[LC-ωPBE-D3(BJ)/SMD//B3LYP-D4] H3PO4 attack on a WO2(OH)-OWO2OH cluster representing WO3 with W–O bond rupture in aqueous medium, 1 further explicit water, [etchant] = 1 M, path with the metal binding the incoming group first (remark: this method missed its lab check; the change with temperature is unreliable; the metal has fewer neighbors than in many solids, so may react far more easily than its film; the metal may hold too few waters; ωB97M-V's barriers on metals are below measured ones; forms with a further bridge, which can be much lower, were left out): log10 k (Eyring, per bond, k in s⁻¹, 80 °C, 1 M etchant) = 7.2, log10 k (Eyring, per bond, k in s⁻¹, 160 °C, 1 M etchant) = 8.4
[r2SCAN-D4/SMD//B3LYP-D4] aqueous SiH(GeH3)F-GeH3 + OH⁻ reaction (Si–Ge cleavage, SiGe cluster model), explicit solvation by 3 further H2O, 1 mol dm⁻³ etchant, by an associative mechanism (remark: this method missed its lab check; the change with temperature is unreliable; ωB97M-V's barriers for Ge and SiGe are far above those from measured etch rates): log10 k (Eyring, per bond, k in s⁻¹, 80 °C, 1 M etchant) = 7.1
[PBE0-D3(BJ)/SMD//B3LYP-D4] aqueous oxidation of the Si-Ge bond of Si(OH)-Ge at a corner of a ten-atom cage cut from silicon and capped with H, as on a (111) face, with Si elsewhere (a cluster model of SiGe) by HO2⁻, multistep oxidation in 1 M etchant with 3 extra explicit solvent waters (remark: this method missed its lab check; the change with temperature is unreliable; ωB97M-V's barriers for Ge and SiGe are far above those from measured etch rates): log10 k (Eyring, per bond, k in s⁻¹, 80 °C, 1 M etchant) = 5.3
[LC-ωPBE-D3(BJ)/SMD//B3LYP-D4] aqueous Si(OH)3-OSi(OSiH3)3 + HF2⁻ reaction (Si–O cleavage, SiO2 cluster model), explicit solvation by 3 further H2O, 1 mol dm⁻³ etchant, by an associative mechanism (remark: this method missed its lab check; the change with temperature is unreliable): log10 k (Eyring, per bond, k in s⁻¹, 80 °C, 1 M etchant) = 2.1
[r2SCAN-D4/SMD//B3LYP-D4] Si–O bond cleavage by aqueous H2F3⁻ in the low-k organosilicate cluster model Si(CH3)2(OH)-OSi(OH)3, explicit solvation by 3 further H2O, 1 mol dm⁻³ etchant, by an associative mechanism (remark: this method missed its lab check; the change with temperature is unreliable): log10 k (Eyring, per bond, k in s⁻¹, 80 °C, 1 M etchant) = 1.6
[ωB97M-V/C-PCM//B3LYP-D4] aqueous Ga(OH)2(H2O)-AsH2 + OH⁻ reaction (Ga–As cleavage, GaAs cluster model), 2 extra explicit H2O, [etchant] = 1 M, hydrolysis pathway (remark: this method missed its lab check; the change with temperature is unreliable; the metal has fewer neighbors than in many solids, so may react far more easily than its film; the metal may hold too few waters; ωB97M-V's barriers on metals are below measured ones): log10 k (Eyring, per bond, k in s⁻¹, 80 °C, 1 M etchant) = -0.1
[ωB97M-V/C-PCM//B3LYP-D4] Si–Si bond rupture in aqueous medium with F⁻ as the etching species (silicon represented by the cluster SiH(SiH3)2–SiH3), explicit solvation by 2 further H2O, 1 mol dm⁻³ etchant, by an associative mechanism (remark: this method missed its lab check; the change with temperature is unreliable): log10 k (Eyring, per bond, k in s⁻¹, 80 °C, 1 M etchant) = -1.9
[LC-ωPBE-D3(BJ)/SMD//B3LYP-D4] the aqueous oxidation of the Ge-Si bond of GeH(SiH3)2-SiH3 (a cluster model of SiGe) by H2SO5, 3 further explicit waters, etchant at 1 mol/L, its parts already together, one-step oxidation (remark: this method missed its lab check; the change with temperature is unreliable; ωB97M-V's barriers for Ge and SiGe are far above those from measured etch rates): log10 of the reaction rate per bond in 1/s from the Eyring equation at 80 °C with the preassociated etchant complex at 1 M = -10.9, log10 of the reaction rate per bond in 1/s from the Eyring equation at 130 °C with the preassociated etchant complex at 1 M = -9.0